Computed values

With RPBE, we obtain for off-center B on V's site in VSi$_{2}$ (vanadium disilicide) [P6$_{2}$22, #180] (remark: not checked against measurements) a relative formation energy of B (most stable site = 0) under extreme V-rich conditions, at which a native defect forms at no energy cost of 4.43 eV, a relative formation energy of B (most stable site = 0) under extreme Si-rich conditions, at which a native defect forms at no energy cost of 0.39 eV and a ΔE$_{f}$ relative to the most stable B site (midpoint chemical potentials) of 2.01 eV.
With DFT (PBEsol), we obtain for boron in an interstitial position in RuSi (ruthenium monosilicide) [Pm$\bar{3}$m, #221] (remark: not checked against measurements) a relative formation energy of B (most stable site = 0) under extreme Ru-rich conditions, at which a native defect forms at no energy cost of 1.71 eV, a relative formation energy of B (most stable site = 0) under extreme Si-rich conditions, at which a native defect forms at no energy cost of 0.40 eV and a ΔE$_{f}$ relative to the most stable B site (midpoint chemical potentials) of 0.94 eV.
Calculations on off-center B on Ta's site in TaSi$_{2}$ (tantalum disilicide) [P6$_{2}$22, #180] with RPBE (remark: not checked against measurements) yield a relative formation energy of B (most stable site = 0) under extreme Ta-rich conditions, at which a native defect forms at no energy cost of 5.22 eV, a relative formation energy of B (most stable site = 0) under extreme Si-rich conditions, at which a native defect forms at no energy cost of 0.16 eV and a ΔE$_{f}$ relative to the most stable B site (midpoint chemical potentials) of 2.40 eV.
With RPBE, we obtain for interstitial B in RuAl [Pm-3m] (remark: not checked against measurements) a relative formation energy of B (most stable site = 0) under extreme Ru-rich conditions, at which a native defect forms at no energy cost of 0.31 eV, a relative formation energy of B (most stable site = 0) under extreme Al-rich conditions, at which a native defect forms at no energy cost of 0.00 eV and a ΔE$_{f}$ relative to the most stable B site (midpoint chemical potentials) of 0.00 eV.
With RPBE, we obtain for off-center B on Ti's site in TiSi$_{2}$ (titanium disilicide) [Fddd, #70] (axes labelled so that c > b > a) (remark: not checked against measurements) a relative formation energy of B (most stable site = 0) under extreme Ti-rich conditions, at which a native defect forms at no energy cost of 4.34 eV, a relative formation energy of B (most stable site = 0) under extreme Si-rich conditions, at which a native defect forms at no energy cost of 0.98 eV and a ΔE$_{f}$ relative to the most stable B site (midpoint chemical potentials) of 2.66 eV.
Calculations on off-center B on Pt's site in PtSi (platinum monosilicide) [Pnma, #62] with RPBE (remark: not checked against measurements; the crystal distorts easily, so it may depend on the cell; a host atom left its site as it relaxed) yield a relative formation energy of B (most stable site = 0) under extreme Pt-rich conditions, at which a native defect forms at no energy cost of 0.57 eV, a relative formation energy of B (most stable site = 0) under extreme Si-rich conditions, at which a native defect forms at no energy cost of 0.00 eV and a ΔE$_{f}$ relative to the most stable B site (midpoint chemical potentials) of 0.00 eV.
With DFT (r2SCAN), we obtain for off-center B on W's site in W (wolfram) [Im$\bar{3}$m, #229] (remark: not checked against measurements) a site energy of B relative to its most favourable site, E$_{f}$ − E$_{f}$,min of 0.64 eV.